DFT results

nickel diffusion along the CSL heterointerface of Rh(111) and β-phase Si₃N₄(0001) (matched at 25:3 surface cells, rotated by 30°, Si3N4 strained by 2% and 2%) was studied in DFT (PBEsol) (remark: the same calculation in r2SCAN missed its lab check; an idealized interface), where its ΔE_sub of Ni relative to the most stable Ni state there equals 0.00 eV, its relative energy of the substitutional Ni–vacancy pair on Rh sites, referenced to the most stable Ni state there equals 0.69 eV and its relative stability of the Ni interstitial/interstitialcy (energy above the lowest-energy Ni state there) equals 0.77 eV.